Calculated properties

compound, case, theory, remark, log10 of the uptake rate on Mo(110) over that on SiO2 (350 °C)
clean (110) surface of molybdenum in comparison with amorphous SiO₂ bearing 4.1 OH per square nanometer, "initial uptake of bis(cyclopentadienyl)dihydridomolybdenum after the inhibitor acetylacetone (enol) (100 Pa; a layer with a one-molecule gap in each cell wherever it stays), precursor at 10 Pa", transition-state theory on r²SCAN+rVV10 (no better than guessing on published processes), "this method missed its lab check on sticking probabilities; first steps on ideal surfaces, not a film's selectivity; one patch of a glass that a learned potential made; the slab has a lower form; this approach missed its lab check on selectivity; uptake on Mo(110) may be too high; uptake on SiO2 may be too high", -5.7